With PBEsol+SOC, we obtain for cubic FePdNi<sub>4</sub> (space group F-43m) a near-Fermi-level density of states (DOS, window half-width ≈ 0.2 eV) of 1.197 states/eV per atom, a maximum spin magnetic moment on a single atom of 3.033 μ_B and a maximum absolute site-resolved orbital moment m<sub>orb</sub> of 0.051 μ_B. Calculations on tetragonal platinum(II) sulfide (space group P4<sub>2</sub>/mmc) (-0.5% [100] uniaxial strain) with PBEsol0+SOC yield an E(ε) − E(0) of 0.235 meV atom⁻¹ and a σ (uniaxial, tension positive) of -0.850 GPa. With r²SCAN, we obtain for tetragonal ordered Ba<sub>0.5</sub>Sr<sub>0.5</sub>Au (space group P4/mmm) a near-Fermi-level density of states (DOS, window half-width ≈ 0.2 eV) of 0.761 states/eV per atom, an unscreened plasma energy averaged over polarisation directions of 4.860 eV, an ω<sub>p</sub> (basal plane) of 4.830 eV, a c-axis Drude plasma frequency of 4.921 eV, a ρ<sub>0λ</sub> averaged over transport directions of 13.73 10⁻¹⁶ Ω m² and a (ρλ)_ab of 13.41 10⁻¹⁶ Ω m². With r²SCAN, we obtain for Cr5Pb (space group Cmmm) (remark: doubtful: it relaxed to a cell whose proportions differ from the given one's by over 8%; without LO-TO splitting) a top zone-centre optical mode of 260 cm^-1. With vdW-DF2, we obtain for cubic Y<sub>2</sub>Pt<sub>6</sub>B (space group Fm-3m) (lattice fixed to that of Y<sub>2</sub>Ni<sub>6</sub>B) a near-Fermi-level density of states (DOS, window half-width ≈ 0.2 eV) of 0.629 states/eV per atom. Calculations on orthorhombic Mn<sub>2</sub>Fe<sub>3</sub> (space group Fmmm) (6 GPa) with GGA-PBEsol (remark: without LO-TO splitting) yield a top zone-centre optical mode of 333 cm^-1. Calculations on tetragonal Ru<sub>6</sub>Zn<sub>2</sub>Si<sub>3</sub>Ge (space group I4mm) with GGA-PBEsol (remark: doubtful: the cell and its end members may not have kept one structure) yield a mixing energy relative to Ru<sub>3</sub>ZnSi<sub>2</sub> and Ru<sub>3</sub>ZnGe<sub>2</sub> in the P4/mmm structure of 8.824 meV atom⁻¹. With PET-OMAD-S (machine-learned potential), we obtain for orthorhombic RuAgCu<sub>2</sub> (space group Pmm2) a G<sub>VRH</sub> of 54.09 GPa, a Young's modulus (Voigt–Reuss–Hill average) of 147.2 GPa, a polycrystalline Poisson's ratio ν (Hill average) of 0.360, a speed of sound (longitudinal, polycrystalline) of 4.867 km/s, a speed of sound (shear waves, polycrystal) of 2.274 km/s and a Debye temperature from elastic constants of 321.4 K. Calculations on orthorhombic cesium lead bromide (-1.2% [100] uniaxial strain) with LDA yield an E(ε) − E(0) of 0.286 meV atom⁻¹ and a σ (uniaxial, tension positive) of -0.225 GPa. With vdW-DF, we obtain for hexagonal Sb2Te (space group P-3m1) (+1.6% uniaxial strain along [1-100]) an average volume per atom of 37.2 Å3/atom. Calculations on trigonal Sr<sub>3</sub>SeTe<sub>2</sub> (space group P-3m1) with GGA-PBEsol yield an average volume per atom of 34.0 Å3/atom. Calculations on BaSr3Ga4Si4 (space group P-6m2) with WC (remark: doubtful: it includes the strain energy of another functional's geometry) yield a mixing energy relative to SrGaSi and BaGaSi in the P-6m2 structure of 5.025 meV atom⁻¹. Calculations on cubic HfCu<sub>4</sub>Pt (space group F-43m) with LDA yield a near-Fermi-level density of states (DOS, window half-width ≈ 0.2 eV) of 0.425 states/eV per atom. With GGA-PBEsol, we obtain for tetragonal Pd<sub>2</sub>Ni (space group I4/mmm) a near-Fermi-level density of states (DOS, window half-width ≈ 0.2 eV) of 1.523 states/eV per atom, a Fermi velocity averaged over the Fermi surface of 2.893 10⁵ m/s, a spin polarization near E<sub>F</sub> of -68.91 %, a G<sub>VRH</sub> of 76.09 GPa, a Young's modulus (Voigt–Reuss–Hill average) of 203.3 GPa and a stiffness matrix element C11 of 310.6 GPa. Calculations on BeHF (space group I212121) (-1% biaxial strain in the (100) plane) with GGA-PBEsol yield a lowest optical phonon frequency at Γ (imaginary shown as negative) of 127.5 cm^-1, a ⟨ε<sub>∞</sub>⟩ of 2.183 and a n<sub>avg</sub> (long-wavelength limit, mean over directions) of 1.478. Calculations on Ba2CaSrNb2O9 (space group P-3m1) with r²SCAN yield a maximum phonon frequency at Γ (simulation cell) of 835.0 cm^-1.